Simulation summary

W2IrRh (I4/mmm), neutral Ir vacancy, 32-atom cell
functional: r²SCAN
mean outward displacement of first-shell atoms from the defect site: -0.031 Å
largest host-atom relaxation distance: 0.046 Å

cubic ZnCd3Se4 (P-43m, no. 215), neutral Cd-on-Zn antisite defect, supercell size: 32 atoms
functional: r²SCAN
mean outward displacement of first-shell atoms from the defect site: 0.169 Å
largest host-atom relaxation distance: 0.169 Å

FeCo2Al4 (I4/mmm), neutral Co-on-Al antisite, 28-atom cell
functional: PBEsol
mean outward displacement of first-shell atoms from the defect site: -0.024 Å
largest host-atom relaxation distance: 0.075 Å

tetragonal MnFe2Pd4Ni5 (P4mm, no. 99), neutral Ni-on-Fe antisite defect (next to 4 Ni and 8 Pd), supercell size: 48 atoms
functional: PBEsol
mean outward displacement of first-shell atoms from the defect site: 0.000 Å
largest host-atom relaxation distance: 0.016 Å

Fe3Al4 (C2/m), neutral Fe vacancy (next to 7 Al and 5 Fe), 42-atom cell
functional: PBEsol
mean outward displacement of first-shell atoms from the defect site: -0.035 Å
largest host-atom relaxation distance: 0.205 Å

tetragonal MgZnO2 (P-42_1m, no. 113), neutral Mg-on-Zn antisite defect (site 1 of 2), supercell size: 32 atoms
functional: HSE06
mean outward displacement of first-shell atoms from the defect site: -0.016 Å
largest host-atom relaxation distance: 0.022 Å

tetragonal In3AlAs4 (P-4m2, no. 115), neutral vacant As site (next to 2 Al and 2 In), supercell size: 32 atoms
functional: r²SCAN
mean outward displacement of first-shell atoms from the defect site: -0.149 Å
largest host-atom relaxation distance: 0.504 Å

tetragonal Nb5Ir4Zn (P4/mmm, no. 123), neutral vacant Nb site (site 1 of 3), supercell size: 40 atoms
functional: r²SCAN
mean outward displacement of first-shell atoms from the defect site: -0.091 Å
largest host-atom relaxation distance: 0.203 Å

rhombohedral TlCoB2O6 (R-3, no. 148), neutral vacant O site, supercell size: 30 atoms
functional: r²SCAN
mean outward displacement of first-shell atoms from the defect site: 0.744 Å
largest host-atom relaxation distance: 0.887 Å

MgScAu4Zn2 (R-3m), neutral Au-on-Zn antisite, 32-atom cell
functional: r²SCAN
mean outward displacement of first-shell atoms from the defect site: 0.107 Å
largest host-atom relaxation distance: 0.320 Å

triclinic MgCd6HgTe8 (P1, no. 1), neutral vacant Cd site (site 2 of 6), supercell size: 32 atoms
functional: r²SCAN
mean outward displacement of first-shell atoms from the defect site: -0.223 Å
largest host-atom relaxation distance: 0.273 Å

rhombohedral PtCu3Al (R3m, no. 160), neutral vacant Cu site (next to 3 Al and 9 Cu), supercell size: 35 atoms
functional: r²SCAN
mean outward displacement of first-shell atoms from the defect site: -0.009 Å
largest host-atom relaxation distance: 0.038 Å

orthorhombic V2Cr2GaSe8 (Imm2, no. 44), neutral vacant Cr site, supercell size: 26 atoms
functional: r²SCAN
mean outward displacement of first-shell atoms from the defect site: 0.023 Å
largest host-atom relaxation distance: 0.183 Å

monoclinic LiV3O8 (P2_1/m, no. 11), neutral vacant O site (site 7 of 8), supercell size: 48 atoms
functional: r²SCAN
mean outward displacement of first-shell atoms from the defect site: 0.839 Å
largest host-atom relaxation distance: 0.839 Å

MnCu2Al Heusler alloy (Fm-3m, no. 225), neutral Al-on-Cu antisite defect, supercell size: 32 atoms
functional: PBEsol
mean outward displacement of first-shell atoms from the defect site: 0.062 Å
largest host-atom relaxation distance: 0.098 Å

tetragonal Fr4TiSe4 (I-42m, no. 121), neutral vacant Fr site, supercell size: 36 atoms
functional: r²SCAN
mean outward displacement of first-shell atoms from the defect site: 0.011 Å
largest host-atom relaxation distance: 0.380 Å

hexagonal MoNi3 (P6_3/mmc, no. 194), neutral vacant Ni site, supercell size: 24 atoms
functional: r²SCAN
mean outward displacement of first-shell atoms from the defect site: -0.022 Å
largest host-atom relaxation distance: 0.096 Å

rhombohedral Mn3GaVSe8 (R3m, no. 160), neutral vacant Se site (next to 3 Mn), supercell size: 26 atoms
functional: PBEsol
remark: doubtful
mean outward displacement of first-shell atoms from the defect site: 0.096 Å
largest host-atom relaxation distance: 0.159 Å

tetragonal Ni5InP (P4/mmm, no. 123), neutral vacant In site, supercell size: 28 atoms
functional: r²SCAN
mean outward displacement of first-shell atoms from the defect site: -0.099 Å
largest host-atom relaxation distance: 0.180 Å

trigonal Ni2AuIn2 (P3m1, no. 156), neutral vacant Ni site (next to 4 Au, 4 In and 3 Ni), supercell size: 30 atoms
functional: r²SCAN
mean outward displacement of first-shell atoms from the defect site: -0.032 Å
largest host-atom relaxation distance: 0.141 Å

Y2PdCu3Ga4 (P-4m2), neutral Ga vacancy (site 3 of 3), 30-atom cell
functional: r²SCAN
mean outward displacement of first-shell atoms from the defect site: -0.314 Å
largest host-atom relaxation distance: 0.607 Å

rhombohedral SnGe3SeTe3 (R3m, no. 160), neutral vacant Te site (next to 6 Ge), supercell size: 32 atoms
functional: r²SCAN
mean outward displacement of first-shell atoms from the defect site: -0.208 Å
largest host-atom relaxation distance: 0.765 Å

CaNiSb2 (P4/nmm), neutral Ca vacancy, 32-atom cell
functional: r²SCAN
mean outward displacement of first-shell atoms from the defect site: -0.018 Å
largest host-atom relaxation distance: 0.178 Å

cubic MgInCl3 (Pm-3m, no. 221), neutral Mg-on-In antisite defect, supercell size: 40 atoms
functional: r²SCAN
remark: doubtful: the cell's symmetry or starting geometry may have kept it from a lower structure
mean outward displacement of first-shell atoms from the defect site: -0.012 Å
largest host-atom relaxation distance: 0.012 Å